Calculated properties

Task: estimate the HSE06 result for a pair made of Zr replacing Hf and Ta replacing Hf in monoclinic hafnium dioxide (charge -1, spin 1, about C1 symmetry, nucleus: Hf with 7 O at 2.06 to 2.25 Å, 3.39 Å from the atom with the most spin) (remark: hardly checked against measurements for such a metal; the isotropic part lacks core polarization).
Answer: principal ¹⁷⁷Hf hyperfine value (smallest in size) 7.82 MHz, principal ¹⁷⁷Hf hyperfine value (middle in size) 8.33 MHz and principal ¹⁷⁷Hf hyperfine value (largest in size) 8.50 MHz